Computed values

| formula | symmetry | system | theory | result |
|---|---|---|---|---|
| Ag₂ZnHgAs₂S₆ | P1 | at the lattice parameters of Ag₂CdHgAs₂S₆ | DFT (PBEsol) | conduction-band effective mass 0.52 mₑ |
| HfNiGe₂Si₂ | F222 | under 3 GPa pressure | PET-OMat-S (machine-learned potential) | cell volume per atom 15.2 Å3/atom |